Calculated properties

r2SCAN meta-GGA run on WB3P5 in R3m finished: V/N = 13.2 A^3/atom
r2SCAN+rVV10 run on NaNdSe2 in R-3m, rhombohedral (remark: 4f moments left out) finished: magnetic moment per atom = 0.00 μ_B/atom